{"formula": "layered hexagonal polymorph of GaN (kept unbuckled) containing 4.17% magnesium in its cation sublattice and 4.17% oxygen in its anion sublattice", "case": "stress-free, one quasi-random Ga46Mg2N46O2 cell", "xc": "HSE06 on r2SCAN+rVV10 geometries", "remark": "not checked against measurements", "VBM position with the wurtzite VBM as zero, anion-aligned [eV]": 0.49, "conduction band edge position relative to the wurtzite conduction band edge, aligned at the anions [eV]": 0.04}
{"formula": "zinc blende AlN doped with 16.7% B on the cation sites", "case": "stress-free, one quasi-random Al40B8N48 cell", "xc": "HSE06 on r2SCAN+rVV10 geometries", "remark": "not checked against measurements", "VBM position with the wurtzite VBM as zero, anion-aligned [eV]": -0.15, "conduction band edge position relative to the wurtzite conduction band edge, aligned at the anions [eV]": -1.52}
{"formula": "AlN in the flat-layer P6_3/mmc-type hexagonal structure (planarity imposed), with Ca on 4.17% and Hf on 4.17% of cation sites", "case": "stress-free, one quasi-random Al44Ca2Hf2N48 cell", "xc": "HSE06 on r2SCAN+rVV10 geometries", "remark": "not checked against measurements", "VBM position with the wurtzite VBM as zero, anion-aligned [eV]": 0.82, "conduction band edge position relative to the wurtzite conduction band edge, aligned at the anions [eV]": 0.04}
{"formula": "Ca/Zr co-doped rocksalt AlN with 25% Ca and 25% Zr on the cation sites", "case": "stress-free, one quasi-random Al24Ca12Zr12N48 cell", "xc": "HSE06 on r2SCAN+rVV10 geometries", "remark": "not checked against measurements", "VBM position with the wurtzite VBM as zero, anion-aligned [eV]": -0.22, "conduction band edge position relative to the wurtzite conduction band edge, aligned at the anions [eV]": -0.27}
{"formula": "cation-deficient rocksalt Al0.75Sc0.25N with 12.5% Hf and 4.17% compensating vacancies on the cation sublattice", "case": "stress-free, one quasi-random Al28Sc12Hf6N48 cell", "xc": "HSE06 on r2SCAN+rVV10 geometries", "remark": "not checked against measurements", "VBM position with the wurtzite VBM as zero, anion-aligned [eV]": 0.41, "conduction band edge position relative to the wurtzite conduction band edge, aligned at the anions [eV]": -1.64}
{"formula": "rock salt Al0.67Sc0.33N with In on 16.7% of the cation sites", "case": "stress-free, one quasi-random Al24Sc16In8N48 cell", "xc": "HSE06 on r2SCAN+rVV10 geometries", "remark": "not checked against measurements", "VBM position with the wurtzite VBM as zero, anion-aligned [eV]": 0.83, "conduction band edge position relative to the wurtzite conduction band edge, aligned at the anions [eV]": -0.20}
{"formula": "rock-salt GaN doped with 25 at.% Sc (cation basis)", "case": "stress-free, one quasi-random Ga36Sc12N48 cell", "xc": "HSE06 on r2SCAN+rVV10 geometries", "remark": "not checked against measurements", "VBM position with the wurtzite VBM as zero, anion-aligned [eV]": 0.63, "conduction band edge position relative to the wurtzite conduction band edge, aligned at the anions [eV]": -0.15}
{"formula": "layered hexagonal (held flat) AlN with compensating vacancies on 4.17% of the cation sites and compensating vacancies on 4.17% of the N sites", "case": "stress-free, Al46N46 cell", "xc": "HSE06 on r2SCAN+rVV10 geometries", "remark": "not checked against measurements", "VBM position with the wurtzite VBM as zero, anion-aligned [eV]": 0.09, "conduction band edge position relative to the wurtzite conduction band edge, aligned at the anions [eV]": 0.12}
{"formula": "layered hexagonal Al0.75Sc0.25N with Hf donors on 18.8% of the cation sublattice and compensating metal-site vacancies on 6.25% of it, flat layers imposed", "case": "stress-free, one quasi-random Al24Sc12Hf9N48 cell", "xc": "HSE06 on r2SCAN+rVV10 geometries", "remark": "not checked against measurements", "VBM position with the wurtzite VBM as zero, anion-aligned [eV]": 0.31, "conduction band edge position relative to the wurtzite conduction band edge, aligned at the anions [eV]": -0.08}
{"formula": "rock salt AlN with Sc on 16.7% of the cation sites", "case": "stress-free, one quasi-random Al40Sc8N48 cell", "xc": "HSE06 on r2SCAN+rVV10 geometries", "remark": "not checked against measurements", "VBM position with the wurtzite VBM as zero, anion-aligned [eV]": 1.06, "conduction band edge position relative to the wurtzite conduction band edge, aligned at the anions [eV]": -0.38}
{"formula": "rock salt AlN with B on 16.7% of the cation sites", "case": "stress-free, one quasi-random Al40B8N48 cell", "xc": "HSE06 on r2SCAN+rVV10 geometries", "remark": "not checked against measurements", "VBM position with the wurtzite VBM as zero, anion-aligned [eV]": -0.08, "conduction band edge position relative to the wurtzite conduction band edge, aligned at the anions [eV]": -0.46}
{"formula": "layered hexagonal polymorph of AlN (kept unbuckled) containing 4.17% titanium in its cation sublattice and 4.17% carbon in its anion sublattice", "case": "stress-free, one quasi-random Al46Ti2C2N46 cell", "xc": "HSE06 on r2SCAN+rVV10 geometries", "remark": "not checked against measurements", "VBM position with the wurtzite VBM as zero, anion-aligned [eV]": 1.06, "conduction band edge position relative to the wurtzite conduction band edge, aligned at the anions [eV]": -0.28}
{"formula": "zinc-blende Al0.67Sc0.33N doped with 12.5% Zn on the cation sublattice and compensated by 4.17% vacancies on the N sublattice", "case": "stress-free, one quasi-random Al26Sc16Zn6N46 cell", "xc": "HSE06 on r2SCAN+rVV10 geometries", "remark": "not checked against measurements", "VBM position with the wurtzite VBM as zero, anion-aligned [eV]": -0.20, "conduction band edge position relative to the wurtzite conduction band edge, aligned at the anions [eV]": -0.79}
{"formula": "rock-salt Al0.67Sc0.33N doped with 2.08 at.% In (cation basis)", "case": "stress-free, one quasi-random Al31Sc16InN48 cell", "xc": "HSE06 on r2SCAN+rVV10 geometries", "remark": "not checked against measurements", "VBM position with the wurtzite VBM as zero, anion-aligned [eV]": 1.11, "conduction band edge position relative to the wurtzite conduction band edge, aligned at the anions [eV]": -0.92}
{"formula": "layered hexagonal AlN with Hf donors on 12.5% of the cation sublattice and compensating metal-site vacancies on 4.17% of it, flat layers imposed", "case": "stress-free, one quasi-random Al40Hf6N48 cell", "xc": "HSE06 on r2SCAN+rVV10 geometries", "remark": "not checked against measurements", "VBM position with the wurtzite VBM as zero, anion-aligned [eV]": 0.37, "conduction band edge position relative to the wurtzite conduction band edge, aligned at the anions [eV]": 0.03}
{"formula": "Gd-substituted AlN in the layered hexagonal phase, kept flat, with Gd at 41.7% cation-site occupancy", "case": "stress-free, one quasi-random Al28Gd20N48 cell", "xc": "HSE06 on r2SCAN+rVV10 geometries", "remark": "not checked against measurements; 4f levels left out", "VBM position with the wurtzite VBM as zero, anion-aligned [eV]": 0.73, "conduction band edge position relative to the wurtzite conduction band edge, aligned at the anions [eV]": -0.57}
{"formula": "rock salt Al0.67Sc0.33N with Gd on 16.7% of the cation sites", "case": "stress-free, one quasi-random Al24Sc16Gd8N48 cell", "xc": "HSE06 on r2SCAN+rVV10 geometries", "remark": "not checked against measurements; 4f levels left out", "VBM position with the wurtzite VBM as zero, anion-aligned [eV]": 0.93, "conduction band edge position relative to the wurtzite conduction band edge, aligned at the anions [eV]": -1.16}
{"formula": "zinc blende AlN doped with 33.3% In on the cation sites", "case": "stress-free, one quasi-random Al32In16N48 cell", "xc": "HSE06 on r2SCAN+rVV10 geometries", "remark": "not checked against measurements", "VBM position with the wurtzite VBM as zero, anion-aligned [eV]": 0.01, "conduction band edge position relative to the wurtzite conduction band edge, aligned at the anions [eV]": -0.19}
{"formula": "zinc blende ZnO with Na on 4.17% of the cation sites and Sc on 4.17% of the cation sites", "case": "stress-free, one quasi-random Zn44Na2Sc2O48 cell", "xc": "HSE06 on r2SCAN+rVV10 geometries", "remark": "not checked against measurements", "VBM position with the wurtzite VBM as zero, anion-aligned [eV]": 0.37, "conduction band edge position relative to the wurtzite conduction band edge, aligned at the anions [eV]": -0.14}
{"formula": "zinc blende AlN doped with 25% Sc on the cation sites", "case": "stress-free, one quasi-random Al36Sc12N48 cell", "xc": "HSE06 on r2SCAN+rVV10 geometries", "remark": "not checked against measurements", "VBM position with the wurtzite VBM as zero, anion-aligned [eV]": -0.19, "conduction band edge position relative to the wurtzite conduction band edge, aligned at the anions [eV]": -0.81}
{"formula": "zinc blende Al0.83Sc0.17N doped with 12.5% Lu on the cation sites", "case": "stress-free, one quasi-random Al34Sc8Lu6N48 cell", "xc": "HSE06 on r2SCAN+rVV10 geometries", "remark": "not checked against measurements", "VBM position with the wurtzite VBM as zero, anion-aligned [eV]": -0.04, "conduction band edge position relative to the wurtzite conduction band edge, aligned at the anions [eV]": -0.68}
{"formula": "sphalerite-type GaN with Ca and Ta occupying 16.7% and 8.33% of the cation sublattice, respectively", "case": "stress-free, one quasi-random Ga36Ca8Ta4N48 cell", "xc": "HSE06 on r2SCAN+rVV10 geometries", "remark": "not checked against measurements", "VBM position with the wurtzite VBM as zero, anion-aligned [eV]": 0.49, "conduction band edge position relative to the wurtzite conduction band edge, aligned at the anions [eV]": -0.29}
{"formula": "Ca-doped rocksalt Al0.75Sc0.25N with 18.8% cation substitution and charge-compensating vacancies on 6.25% of the nitrogen sites", "case": "stress-free, one quasi-random Al27Sc12Ca9N45 cell", "xc": "HSE06 on r2SCAN+rVV10 geometries", "remark": "not checked against measurements", "VBM position with the wurtzite VBM as zero, anion-aligned [eV]": 0.14, "conduction band edge position relative to the wurtzite conduction band edge, aligned at the anions [eV]": 0.04}
{"formula": "sphalerite-type AlN with Mg and Ta occupying 25% and 12.5% of the cation sublattice, respectively", "case": "stress-free, one quasi-random Al30Mg12Ta6N48 cell", "xc": "HSE06 on r2SCAN+rVV10 geometries", "remark": "not checked against measurements", "VBM position with the wurtzite VBM as zero, anion-aligned [eV]": 0.10, "conduction band edge position relative to the wurtzite conduction band edge, aligned at the anions [eV]": -0.42}
{"formula": "rock salt GaN with compensating vacancies on 2.08% of the cation sites and compensating vacancies on 2.08% of the N sites", "case": "stress-free, Ga47N47 cell", "xc": "HSE06 on r2SCAN+rVV10 geometries", "remark": "not checked against measurements", "VBM position with the wurtzite VBM as zero, anion-aligned [eV]": -0.60, "conduction band edge position relative to the wurtzite conduction band edge, aligned at the anions [eV]": -0.43}
{"formula": "Zn/Si co-doped rocksalt GaN with 25% Zn and 25% Si on the cation sites", "case": "stress-free, one quasi-random Ga24Zn12Si12N48 cell", "xc": "HSE06 on r2SCAN+rVV10 geometries", "remark": "not checked against measurements", "VBM position with the wurtzite VBM as zero, anion-aligned [eV]": -0.18, "conduction band edge position relative to the wurtzite conduction band edge, aligned at the anions [eV]": -0.56}
{"formula": "rock-salt AlN doped with 4.17 at.% Gd (cation basis)", "case": "stress-free, one quasi-random Al46Gd2N48 cell", "xc": "HSE06 on r2SCAN+rVV10 geometries", "remark": "not checked against measurements; 4f levels left out", "VBM position with the wurtzite VBM as zero, anion-aligned [eV]": 0.84, "conduction band edge position relative to the wurtzite conduction band edge, aligned at the anions [eV]": 0.65}
{"formula": "rock salt AlN with Ca on 12.5% of the cation sites and Si on 12.5% of the cation sites", "case": "stress-free, one quasi-random Al36Ca6Si6N48 cell", "xc": "HSE06 on r2SCAN+rVV10 geometries", "remark": "not checked against measurements", "VBM position with the wurtzite VBM as zero, anion-aligned [eV]": 0.46, "conduction band edge position relative to the wurtzite conduction band edge, aligned at the anions [eV]": 0.56}
{"formula": "rock-salt Ga0.75Sc0.25N doped with 4.17 at.% Gd (cation basis)", "case": "stress-free, one quasi-random Ga34Sc12Gd2N48 cell", "xc": "HSE06 on r2SCAN+rVV10 geometries", "remark": "not checked against measurements; 4f levels left out", "VBM position with the wurtzite VBM as zero, anion-aligned [eV]": 0.62, "conduction band edge position relative to the wurtzite conduction band edge, aligned at the anions [eV]": -0.47}
{"formula": "layered hexagonal (held flat) Al0.75Sc0.25N with B on 4.17% of the cation sites", "case": "stress-free, one quasi-random Al34Sc12B2N48 cell", "xc": "HSE06 on r2SCAN+rVV10 geometries", "remark": "not checked against measurements", "VBM position with the wurtzite VBM as zero, anion-aligned [eV]": 1.45, "conduction band edge position relative to the wurtzite conduction band edge, aligned at the anions [eV]": -0.34}
{"formula": "GaN in the flat-layer P6_3/mmc-type hexagonal structure (planarity imposed), with Ca on 12.5% and Ti on 12.5% of cation sites", "case": "stress-free, one quasi-random Ga36Ca6Ti6N48 cell", "xc": "HSE06 on r2SCAN+rVV10 geometries", "remark": "not checked against measurements", "VBM position with the wurtzite VBM as zero, anion-aligned [eV]": 0.14, "conduction band edge position relative to the wurtzite conduction band edge, aligned at the anions [eV]": 0.13}
{"formula": "Nd-substituted AlN in the layered hexagonal phase, kept flat, with Nd at 25% cation-site occupancy", "case": "stress-free, one quasi-random Al36Nd12N48 cell", "xc": "HSE06 on r2SCAN+rVV10 geometries", "remark": "not checked against measurements; 4f levels left out", "VBM position with the wurtzite VBM as zero, anion-aligned [eV]": 0.73, "conduction band edge position relative to the wurtzite conduction band edge, aligned at the anions [eV]": -0.34}